compound & symmetry & case & theory & remark & e²qQ/h (⁹¹Zr) [MHz] \\
\hline
monoclinic zirconium oxide & No. 14 & hydrogen-hydrogen pair (H$_{i}$–H$_{i}$), charge -1, spin 1/2, about C1 symmetry, nucleus: Zr with 7 O at 2.11 to 2.29 Å and 1 H at 2.40 Å, with the most spin & DD-PBE0 on HSE06 geometries & not checked against measurements; this charge is never the stable one; the sign means little, as η is near 1 & 16.3 \\